Computed values

Pb5S2Se2Te [R3m], +1% uniaxial strain along [0001] by r2SCAN+rVV10 → energy relative to the unstrained cell 0.427 meV/atom, uniaxial stress, positive in tension 0.483 GPa
YScV₂O₈ [#82], under biaxial strain of +1.5% in the (001) plane by r2SCAN → energy relative to the unstrained cell 4.658 meV/atom, mean in-plane stress, positive in tension 4.346 GPa
silver aluminate [#194], under uniaxial strain of +2.25% in the [1-100] direction by r2SCAN → energy relative to the unstrained cell 4.593 meV/atom, uniaxial stress, positive in tension 6.105 GPa
BaAgGa₃ [#107], under biaxial strain of +0.8% in the (001) plane by MACE-MPA-0 (machine-learned potential) → energy relative to the unstrained cell 0.510 meV/atom, mean in-plane stress, positive in tension 0.431 GPa
Hf2NbV5S12 [P1], +3.6% biaxial strain in the (001) plane, other dimensions held by r2SCAN → energy relative to the unstrained cell 20.32 meV/atom, mean in-plane stress, positive in tension 4.027 GPa
CdGaAlSSe₃ [#1], under biaxial strain of +2% in the (001) plane by r2SCAN → energy relative to the unstrained cell 2.579 meV/atom, mean in-plane stress, positive in tension 0.803 GPa
Ba₂CN₂Br₂ [#12], under biaxial strain of -0.5% in the (001) plane by PBEsol → energy relative to the unstrained cell 0.176 meV/atom, mean in-plane stress, positive in tension -0.221 GPa
Mg₂HgZnTe₄ [#25], (100)-plane biaxial strain: +1.6%, cell clamped out of plane by r2SCAN+D3(BJ) → energy relative to the unstrained cell 4.936 meV/atom, mean in-plane stress, positive in tension 1.482 GPa
In2Al2NP3 [Pmm2], -1.5% uniaxial strain along [010] by r2SCAN+SOC → energy relative to the unstrained cell 1.994 meV/atom, uniaxial stress, positive in tension -2.153 GPa
HgZnSTe [#24], under uniaxial strain of -0.75% in the [001] direction by PBEsol → energy relative to the unstrained cell 0.153 meV/atom, uniaxial stress, positive in tension -0.247 GPa
In₂PbBr₂I₂ [#12], under biaxial strain of +0.8% in the (100) plane by CHGNet 0.3.0 (machine-learned potential) → energy relative to the unstrained cell 0.164 meV/atom, mean in-plane stress, positive in tension 0.083 GPa
Ga₃AlAs₂Sb₂ [#25], (100)-plane biaxial strain: +1.6%, cell clamped out of plane by TM → energy relative to the unstrained cell 6.989 meV/atom, mean in-plane stress, positive in tension 2.622 GPa